Computed values

| Crystal | Space group | Method | Result |
|---|---|---|---|
| La<sub>2</sub>Cu<sub>4</sub>SnGe<sub>3</sub> | P-4m2 | r²SCAN | average QTAIM charge of La 1.54 e; average QTAIM charge of Cu -0.30 e; average QTAIM charge of Sn -0.09 e; average QTAIM charge of Ge -0.60 e |
| Ca<sub>3</sub>Hf<sub>2</sub>TaN<sub>6</sub> | C2/m | r²SCAN | average QTAIM charge of Ca 1.40 e; average QTAIM charge of Hf 2.32 e; average QTAIM charge of Ta 2.42 e; average QTAIM charge of N -1.88 e |
| CsCaBiO<sub>3</sub> | P2<sub>1</sub>/m | r2SCAN+rVV10 | average QTAIM charge of Cs 0.80 e; average QTAIM charge of Ca 1.57 e; average QTAIM charge of Bi 1.68 e; average QTAIM charge of O -1.35 e |
| W<sub>2</sub>Fe<sub>3</sub>Co | P6<sub>3</sub>/mmc | r²SCAN | average QTAIM charge of W 0.27 e; average QTAIM charge of Fe -0.06 e; average QTAIM charge of Co -0.37 e |
| Ca<sub>2</sub>ZnAsP | Cmc2<sub>1</sub> | r²SCAN | average QTAIM charge of Ca 1.43 e; average QTAIM charge of Zn 0.40 e; average QTAIM charge of As -1.56 e; average QTAIM charge of P -1.69 e |
| Y6Ir5Au | Cmmm | r²SCAN | average QTAIM charge of Y 1.70 e; average QTAIM charge of Ir -1.77 e; average QTAIM charge of Au -1.36 e |
| Mg<sub>2</sub>Ir<sub>3</sub>Zn<sub>6</sub> | C2/m | r²SCAN | average QTAIM charge of Mg 1.60 e; average QTAIM charge of Ir -1.42 e; average QTAIM charge of Zn 0.17 e |
| Ni7Sn2SiP2 | I4/mmm | r²SCAN | average QTAIM charge of Ni -0.11 e; average QTAIM charge of Sn 0.42 e; average QTAIM charge of Si 0.40 e; average QTAIM charge of P -0.22 e |
| Ba<sub>2</sub>Pd<sub>6</sub>ZnSn | C2/m | r²SCAN | average QTAIM charge of Ba 1.32 e; average QTAIM charge of Pd -0.54 e; average QTAIM charge of Zn 0.22 e; average QTAIM charge of Sn 0.39 e |
| CaNiO<sub>3</sub> | I4/mcm | r2SCAN+U | average QTAIM charge of Ca 1.61 e; average QTAIM charge of Ni 1.49 e; average QTAIM charge of O -1.03 e |
| KZr<sub>2</sub>F<sub>8</sub> | C2/m | r²SCAN | average QTAIM charge of K 0.91 e; average QTAIM charge of Zr 2.64 e; average QTAIM charge of F -0.77 e |
| CrPd<sub>3</sub>Pt<sub>4</sub> | I4/mmm | r²SCAN | average QTAIM charge of Cr 1.19 e; average QTAIM charge of Pd 0.04 e; average QTAIM charge of Pt -0.33 e |
| Tl3MnCr2S6 | C2/m | r²SCAN | average QTAIM charge of Tl 0.59 e; average QTAIM charge of Mn 1.34 e; average QTAIM charge of Cr 1.41 e; average QTAIM charge of S -0.99 e |
| LiInW2O8 | C2/c | r²SCAN | average QTAIM charge of Li 0.92 e; average QTAIM charge of In 2.08 e; average QTAIM charge of W 3.12 e; average QTAIM charge of O -1.16 e |
| Nb<sub>4</sub>WGe<sub>3</sub> | I4/mcm | r²SCAN | average QTAIM charge of Nb 0.81 e; average QTAIM charge of W -0.01 e; average QTAIM charge of Ge -1.08 e |
| Co<sub>3</sub>IrSe<sub>8</sub> | C2/m | r2SCAN+rVV10 | average QTAIM charge of Co 0.53 e; average QTAIM charge of Ir 0.23 e; average QTAIM charge of Se -0.23 e |